{"formula": "AlH3(N(CH3)3) adsorbed on Mo(110) precovered with 10.7 F per nm²", "case": "cell cross-section 1.12 nm^2", "xc": "rev-vdW-DF2", "remark": "this method missed its lab check on clean surfaces; the layer rearranges into a higher form than its reference, and a lower one may exist; an adsorbed state may be short-lived; it may split as it lands; the layer has a lower arrangement that the search missed", "adsorption energy ΔE_ads (exothermic negative) [eV]": -3.26, "weakening of adsorption relative to the clean surface (positive if weaker) [eV]": 0.28}